Simulation summary

formula, symmetry, system, functional, remark, substitutional energy [eV]
ordered Sn0.6Ge0.4, C2, "substitutional indium impurity at the tin site (InSn) (site 1 of 6), 1-in-18 replacement", LDA, doubtful: it includes the strain energy of another functional's geometry, 0.30
wurtzite MgTe, P63mc, "Rh substituting for Mg, 1 in 18", PET-OMat-S (machine-learned potential), -, 3.28
CdZnO2, Cmmm, "Al substituting for Cd, 1 in 8", PBEsol, -, -4.32
V4Ru3Co, P4/mmm, "Fe substituting for Ru (8-fold site), 1 in 12", PBEsol, -, 0.04
Sc2IrPd3Si4, C222, "substitutional silver impurity at the palladium site (AgPd) (4-fold site), 1-in-9 replacement", HSE06, -, 2.35
Sc3Cu4Si4, C2/m, "substitutional aluminum impurity at the silicon site (AlSi) (3-fold site), 1-in-12 replacement", r2SCAN, -, 1.07
hcp Ag, P63/mmc, "Al substituting for Ag, 1 in 36", TM, doubtful: it includes the strain energy of another functional's geometry, -0.51
NpPd2Si2, I4/mmm, "substitutional antimony impurity at the silicon site (SbSi), 1-in-10 replacement", PBEsol, not the ground state, 0.92
CuInTe2, I-42d, "Co substituting for Cu, 1 in 8", BLYP, doubtful: it includes the strain energy of another functional's geometry, 0.61
BaGaGe, P63/mmc, "substitutional lanthanum impurity at the barium site (LaBa) (site 2 of 2), 1-in-12 replacement", PBEsol, -, -0.41
ScOBr, -, "Lu substituting for Sc in a sheet, 1 in 8", LDA, doubtful: it includes the strain energy of another functional's geometry, -0.03
Ti3AlC, R-3m, "Re substituting for Al, 1 in 7", HSE06, -, 0.52
ordered In0.2Ga0.8As0.4Sb0.6, I-4m2, "substitutional tellurium impurity at the antimony site (TeSb) (next to 4 Ga), 1-in-15 replacement", LDA, doubtful: it includes the strain energy of another functional's geometry, -0.08
Pt2CuAl, P4/mmm, "substitutional mercury impurity at the aluminum site (HgAl), 1-in-8 replacement", r2SCAN, -, 2.68
Ti3Ni, Pm-3n, "substitutional cobalt impurity at the nickel site (CoNi), 1-in-8 replacement", BEEF-vdW, -, 0.24
SrCuCrAs2, I-4m2, "Ca substituting for Sr, 1 in 5", PBEsol, -, 0.27
Ta3NbMoS10, Cm, "substitutional phosphorus impurity at the sulfur site (PS) (site 7 of 10), 1-in-30 replacement", r2SCAN+SOC, doubtful: it includes the strain energy of another functional's geometry, 2.14
CsSrF3, Pm-3m, "Sc substituting for Sr, 1 in 8", PET-OMat-S+D3(BJ) (machine-learned potential), -, 0.01
NbRu3Al2, P4/mmm, "Ga substituting for Al, 1 in 8", r2SCAN+D3(BJ), -, 0.70
Pt2Al3, P-3m1, "Pb substituting for Al (11-fold site), 1 in 27", r2SCAN, -, 2.58
CrMnPd6, P4/mmm, "substitutional zinc impurity at the manganese site (ZnMn), 1-in-4 replacement", SevenNet-l3i5 (machine-learned potential), -, -0.36
MnCo2CuN, P2/m, "Zn substituting for Cu, 1 in 6", r2SCAN, doubtful, -0.37
Mg2ScWO6, R3, "substitutional strontium impurity at the magnesium site (SrMg) (site 2 of 2), 1-in-8 replacement", PBEsol, -, 0.18
ordered MgS0.25Te0.75, Pmn21, "substitutional chlorine impurity at the sulfur site (ClS), 1-in-4 replacement", HSE06, doubtful: it includes the strain energy of another functional's geometry, 2.06
BaPd2Al, R-3m, "substitutional gallium impurity at the aluminum site (GaAl), 1-in-8 replacement", PET-OMat-S (machine-learned potential), -, 0.10
A15 Ti3Pd, -, "substitutional copper impurity at the palladium site (CuPd), 1-in-8 replacement", PBEsol, -, 1.19
Fe3C-type Pt3Si, -, "substitutional antimony impurity at the silicon site (SbSi), 1-in-8 replacement", optB88-vdW, doubtful: it includes the strain energy of another functional's geometry, 1.81
BaSrHfNbO6, F-43m, "substitutional fluorine impurity at the oxygen site (FO), 1-in-24 replacement", PBEsol, doubtful, 0.94
Ga2Al3BAs6, Cm, "substitutional cadmium impurity at the aluminum site (CdAl) (site 3 of 3), 1-in-18 replacement", r2SCAN+D4, -, 1.48
Ca3Mg7Ag4, C2/m, "In substituting for Mg (site 2 of 4), 1 in 21", HSE06, -, -0.42
ordered W0.5Mo0.5CuAl4, P312, "substitutional gallium impurity at the aluminum site (GaAl) (next to 6 Al, 3 Cu and 3 W), 1-in-24 replacement", PBEsol, -, 0.17
Mg5Zn3, C2/m, "Au substituting for Zn (next to 8 Mg and 4 Zn), 1 in 12", optB88-vdW, doubtful: it includes the strain energy of another functional's geometry, -1.17